First-principles data

GGA-PBEsol run on hexagonal HfRuP, -2% equibiaxial strain in (11-20) (remark: doubtful) finished: E_strained − E_unstrained = 15.24 meV/atom